Simulation summary

r2SCAN meta-GGA run on Al1 Nb2 Zr1 (Cmcm) finished: mean atomic volume = 19 Å3/atom
r2SCAN+U+rVV10 run on Ag1 Cl4 K1 Mn1 (P21/m) finished: K-site V_zz = -1.05 ×10²¹ V/m², asymmetry parameter η of the K EFG tensor = 0.42, absolute value of the nuclear quadrupole coupling constant of potassium = 1.53 MHz, highest K NQR frequency = 0.790 MHz, Ag-site V_zz = -6.37 ×10²¹ V/m², asymmetry parameter η of the Ag EFG tensor = 0.77
r2SCAN meta-GGA run on La2RuIn (Cmcm) finished: ε_2^inter(3 eV) = 14, ε_2^inter(5 eV) = 7.0
r2SCAN+rVV10 run on Cl2 La2 Se1 (R-3m) finished: mean atomic volume = 29 Å3/atom
HSE06 hybrid DFT run on Al1 Eu1 O5 Ta1 (C2/c) finished: computed minimum direct band gap = 1.75 eV
r2SCAN meta-GGA run on C6H8N10S2Zn (P-1) finished: r²SCAN energy gap without spin-orbit interaction = 3.66 eV
r2SCAN meta-GGA run on In1 Ni6 Zr1 (P4/mmm) finished: mean Bader basin volume V_Bader of Zr = 11.9 Å³, mean Bader basin volume V_Bader of Ni = 12.6 Å³, mean Bader basin volume V_Bader of In = 14.1 Å³
r2SCAN meta-GGA run on F6 Fr2 Lu1 Tl1 (Fm-3m) finished: Fr-site V_zz = 0.00 ×10²¹ V/m², Tl-site V_zz = 0.00 ×10²¹ V/m², Lu-site V_zz = 0.00 ×10²¹ V/m², F-site V_zz = 1.61 ×10²¹ V/m², asymmetry parameter η of the F EFG tensor = 0.00
r2SCAN meta-GGA run on In2 Li2 Mg2 Ni1 Pt1 (P-4m2) finished: hyperbolic bandwidth = 0.00 eV, mean imaginary part of the interband dielectric function from 800 to 2500 nm = 16
r2SCAN meta-GGA run on Al3 Cu1 Ni4 (P4/mmm) finished: mean Bader basin volume V_Bader of Ni = 16.0 Å³, mean Bader basin volume V_Bader of Cu = 11.2 Å³, mean Bader basin volume V_Bader of Al = 5.6 Å³
r2SCAN shifted to the HSE06 gap + spin-orbit coupling run on Au1 Sc1 Te2 (P-421m) finished: n(E ⊥ c) at 589 nm = 5.05, c-axis refractive index at 589 nm = 4.29
r2SCAN+U run on Ba2 Ni1 O6 Te1 (Fm-3m) finished: mean Bader basin volume V_Bader of Ba = 20.9 Å³, mean Bader basin volume V_Bader of Ni = 9.0 Å³, mean Bader basin volume V_Bader of Te = 8.3 Å³, mean Bader basin volume V_Bader of O = 12.4 Å³
r2SCAN meta-GGA run on Ni2 P2 Sr1 (I4/mmm) finished: ε_2^inter(3 eV) = 5.4, ε_2^inter(5 eV) = 6.8
r2SCAN meta-GGA run on Y3Ir2PtZn3 (P-62m) finished: free-carrier plasma energy without interband screening = 3.65 eV, lowest of the three principal unscreened plasma energies = 3.29 eV, lowest plasmon energy = 14.02 eV, quasi-static Q_LSPR (−ε_1/ε_2) at 633 nm = 0.40, solar absorptivity of the opaque material = 38 %, visible transmittance T_vis at a film thickness of 10 nm = 26 %
r2SCAN meta-GGA run on La2 Y3 (Pnma) finished: nearest-neighbour La–Y distance = 3.39 Å, shortest Y–Y distance = 3.53 Å, shortest La–La distance = 3.64 Å
r2SCAN+rVV10 run on Ag1 Cs2 Mn1 Se4 (Fddd) finished: enthalpy of formation = -0.8 eV/atom